Simulation summary

With r2SCAN+rVV10, we obtain for a Hf atom (in C12H15HfO; bonded to O and 10 C, and to O of the surface) of the adsorbed product of the step O-Hf(MeCp)2(OMe)* + H2O + H2O → O-Hf(MeCp)2(OH)* + MeOH + H2O (earlier: Hf(MeCp)2Me(OMe) binds at O-H and loses Me as CH4) on α-cristobalite SiO2(101) slab with single (Q3) silanols at a coverage of 4.9 nm⁻² (at a coverage of 0.61/nm²) (remark: the product may have lower forms) an internuclear distance of the hafnium-oxygen bond of 2.04 Å, a shortest Hf–C bond of 2.49 Å, a largest bond length d(Hf–C) of 2.57 Å, an adsorbate–substrate bond distance d(Hf–O) of 1.98 Å and a height z (z = 0 at the top heavy atom of the adsorbate-free surface) of 2.0 Å.